First-principles data

α-alumina in R-3c, vanadium dopant on an Al site, energetically preferred configuration in each charge state by hybrid DFT (HSE06) (remark: the supercell may bias an open shell's anisotropy; not checked against measurements) -> ε(0/-1) − E_VBM at ΔV/V = -1.5% (hydrostatic) 5.176 eV, ε(0/-1) − E_VBM at ΔV/V = +1.5% (hydrostatic) 5.038 eV, CTL (0/-1) referenced to the valence band edge, -2% in-plane biaxial strain on (001) 5.195 eV, CTL (0/-1) referenced to the valence band edge, +2% in-plane biaxial strain on (001) 4.785 eV, thermodynamic transition level (0/-1) relative to the valence band maximum, uniaxial stress along [100] giving -1% strain, energetically preferred orientation 5.123 eV, thermodynamic transition level (0/-1) relative to the valence band maximum, uniaxial stress along [100] giving +1% strain, energetically preferred orientation 5.051 eV
wurtzite aluminum nitride in P63mc, Ge_Al-Mg_Al complex, energetically preferred configuration in each charge state by hybrid DFT (HSE06) (remark: its two charges lie on unlike sites or axes; not checked against measurements) -> ε(+1/0) − E_VBM at ΔV/V = -1.5% (hydrostatic) 0.214 eV, ε(+1/0) − E_VBM at ΔV/V = +1.5% (hydrostatic) 0.244 eV, CTL (+1/0) referenced to the valence band edge, -2% in-plane biaxial strain on (001) 0.292 eV, CTL (+1/0) referenced to the valence band edge, +2% in-plane biaxial strain on (001) 0.149 eV, thermodynamic transition level (+1/0) relative to the valence band maximum, uniaxial stress along [100] giving -1% strain, energetically preferred orientation 0.244 eV, thermodynamic transition level (+1/0) relative to the valence band maximum, uniaxial stress along [100] giving +1% strain, energetically preferred orientation 0.210 eV